Simulation summary

Calculations on a free-standing (-111) film of 3 cation layers cut from monoclinic (P21/c) Hf0.5Zr0.5O2 (Hf and Zr in alternate planes, in-plane lattice relaxed, with areas as cut, bare) with one-shot HSE06 on r2SCAN+rVV10 orbitals and geometries (remark: not checked against measurements; the k-mesh can miss a band edge) yield an E<sub>vac</sub> − E<sub>CBM</sub>(bulk) averaged over both faces of 2.49 eV.
With r2SCAN+rVV10, we obtain for an antipolar o-HfO<sub>2</sub> (211) film (Pbca, freestanding, 2 cation layers thick) (indexed with a = 10.0 Å, b = 5.2 Å, c = 5.0 Å, no adsorbates) (remark: not checked against measurements; the k-mesh can miss a band edge) an E<sub>vac</sub> − E<sub>CBM</sub>(bulk) averaged over both faces of 2.61 eV.
With HSE06 on r2SCAN+rVV10 geometries, we obtain for an unsupported 6-cation-layer ZrO<sub>2</sub> (001) slab cleaved from the centrosymmetric orthorhombic Pbcn phase (Miller indices referred to a 5.0 × 5.6 × 5.2 Å cell, 2 H<sub>2</sub>O adsorbed per 28 Å² surface cell on each side) (remark: not checked against measurements; the Pbcn crystal isn't quite a minimum; it may have no barrier to the lower form; sensitive to the arrangement of H; only metastable; the k-mesh can miss a band edge) an E<sub>vac</sub> − E<sub>CBM</sub>(bulk) averaged over both faces of 1.51 eV.
With one-shot HSE06 on r2SCAN+rVV10 orbitals and geometries, we obtain for a free-standing (001) film of 6 cation layers cut from brookite (Pbca) TiO2 (indexed on a 9.2 × 5.4 × 5.1 Å cell, with 2 HF taken up on each face per 50 Å² cell) (remark: not checked against measurements; sensitive to the arrangement of H; one-shot gaps come out too wide in this compound; the k-mesh can miss a band edge) an electron affinity averaged over both surfaces of 4.41 eV and a computed VBM–CBM gap (counting any surface states) of 4.26 eV.